{"formula": "Be1 F3 Rb1", "sg": "P2_12_12_1", "case": "(001) surface, 18.8 Å thick", "xc": "SCAN+rVV10", "electron affinity (EA) [eV]": 0.5}
{"formula": "CdAlSbS", "sg": "R3m", "case": "(11-20) surface, 8.5 Å film", "xc": "N12", "electron affinity (EA) [eV]": 3.5}